[HSE06 on r2SCAN geometries] a-In-Ga-O (cation ratio In:Ga = 3:1), O atom (bonded to 3 In and 1 Ga at 1.94 to 2.34 Å), defect-free quenched configuration #8 (remark: such values missed their lab check; a learned potential made the glass): C_Q(¹⁷O) = 2.92 MHz
[DFT-r2SCAN] amorphous InGaZnO_x (In/Ga/Zn molar ratio 1/3/6), O atom (bonded to 2 Ga and 1 Zn; 1.77 Å from the defect) at interstitial H (charge +1; as a hydroxyl; nearest metals Zn at 2.3 Å, Zn at 2.4 Å, Zn at 2.5 Å, Ga at 2.8 Å and Zn at 2.8 Å) (remark: such values missed their lab check; a learned potential made the glass): C_Q(¹⁷O) = -3.10 MHz, EFG tensor asymmetry = 0.87
[PW6B95-D3(BJ)//ωB97X-D3(BJ)] the gas-phase protolysis SiH3N(CH3)2 + PH3 → PH2SiH3 + HN(CH3)2 (remark: the same calculation in ωB97M-V missed its lab check on activation energies): enthalpy of the singlet transition state relative to the separated reactants at 298 K = 130.7 kJ mol⁻¹
[r2SCAN+rVV10] a-SiO2 (4.1 OH/nm²), reaction O-H* + O-As(NMe2)2* → (O)2As(NMe2)* + HNMe2 (later ligand exchange; following O-H* + As(NMe2)3 → O-As(NMe2)2* + HNMe2; the grafted As is bonded to one O of the surface), simulation cell of area 1.45 nm² (remark: one patch of a glass that a learned potential made; the saddle covers only part of the step; charges from the smooth valence density): transition-state Bader charge of the reacting oxygen atom = -1.46 e, transition-state Bader charge of the reacting hydrogen atom = 0.46 e, transition-state Bader charge of the reacting arsenic atom = 1.65 e, transition-state Bader charge of the reacting nitrogen atom = -1.14 e
[r2SCAN on HSE06 geometries] c-BN, Si-H pair (Si_B–H_i), charge +1, spin 1/2, about C3v symmetry, nucleus: N with 4 B at 1.53 to 1.57 Å, 3.13 Å from the atom with the most spin, mean of 3 alike (remark: this charge is never the stable one): e²Qq/h (¹⁴N) = -0.16 MHz, spin density integrated over the atom's Voronoi cell = 0.010 electrons
[RPBE//r2SCAN+rVV10] clean Rh(111) surface after uptake of 4.0 Br atoms/nm², reaction HBr(g) → Br(surface) + 1/2 H2(g), cell area 0.75 nm² (remark: r2SCAN+rVV10 missed its lab check; r2SCAN+rVV10's magnetism here may be an artefact): mean ΔE_rxn from zero up to this coverage = -1.07 eV
[one-shot HSE06 on r2SCAN+rVV10 orbitals and geometries] a free-standing (100) film of 6 cation layers cut from polar orthorhombic (Pca21) HfO2, polar axis c, 1×2 cell, bare, doped with 1 Be for Hf and 1 O vacancy per 51 Å² cell, dopants in the second cation layer (remark: not checked against measurements; the k-mesh can miss a band edge): ionisation potential of the dopant-side surface = 8.64 eV, ionization energy at the surface far from the dopants = 8.45 eV, electron affinity (E_vac − E_C), near-dopant face = 3.08 eV, electron affinity of the far surface = 2.89 eV, theoretical E_g (counting any surface states) = 5.56 eV
[DFT-HSE06] wurtzite GaN [P63mc, no. 186], technetium substituting for gallium, charge +1, spin 1/2, about Cs symmetry, nucleus: Ga with 4 N at 1.93 to 1.99 Å, 3.21 Å from the atom with the most spin, mean of 2 alike (remark: the isotropic part lacks core polarization): smallest-magnitude principal value of the ⁶⁹Ga hyperfine tensor = 65.2 MHz, middle principal value of A(⁶⁹Ga) by magnitude = 65.6 MHz, ⁶⁹Ga A-tensor eigenvalue of largest magnitude = 81.4 MHz